{"compound": "Ti diffusion along the Σ13 (31-40)[0001] symmetric tilt grain boundary in hcp Ru", "method": "RPBE", "remark": "the same calculation in r2SCAN missed its lab check; may depend on the cell's width", "change in diffusion activation energy from bulk to boundary (direction of lowest activation energy) [eV]": -1.74, "segregation-corrected activation energy difference, Q_gb + E_seg − Q_bulk (easiest direction) [eV]": -2.53}
{"compound": "Ru diffusion along the Cu(111)/Ti(0001) coincidence interface", "system": "CSL-type match of 4:3 surface cells, in-plane rotation 30°, Ti strain -0.6% and -0.6%", "method": "DFT-PBEsol", "remark": "the same calculation in r2SCAN missed its lab check; an idealized interface; metastable, as the host can rebuild around the defect; the defect probably lies lower away from the interface", "change in diffusion activation energy from bulk to boundary (direction of lowest activation energy) [eV]": -0.97, "segregation-corrected activation energy difference, Q_gb + E_seg − Q_bulk (easiest direction) [eV]": -2.09}
{"compound": "Mg diffusion along the Σ7 (321)[-111] symmetric tilt grain boundary in fcc Al", "method": "DFT-PBEsol", "remark": "the same calculation in r2SCAN missed its lab check; may depend on the cell's width", "change in diffusion activation energy from bulk to boundary (direction of lowest activation energy) [eV]": -0.16, "segregation-corrected activation energy difference, Q_gb + E_seg − Q_bulk (easiest direction) [eV]": -0.48}
{"compound": "Ru diffusion along the coincidence interface of Rh(111) with O-terminated α-quartz SiO2(0001)", "system": "matched at 13:4 surface cells, rotated by 13.9°, SiO2 strained by -1.5% and -1.5%", "method": "DFT (r2SCAN)", "remark": "this method missed its lab check; an idealized interface; not relaxed in its magnetic state", "change in diffusion activation energy from bulk to boundary (direction of lowest activation energy) [eV]": -1.23, "segregation-corrected activation energy difference, Q_gb + E_seg − Q_bulk (easiest direction) [eV]": -1.47}
{"compound": "Hf grain-boundary diffusion in fcc Ir along the Σ5 (210)[001] symmetric tilt boundary", "method": "RPBE", "remark": "the same calculation in r2SCAN missed its lab check; may depend on the cell's width", "change in diffusion activation energy from bulk to boundary (direction of lowest activation energy) [eV]": -1.10, "segregation-corrected activation energy difference, Q_gb + E_seg − Q_bulk (easiest direction) [eV]": -1.91}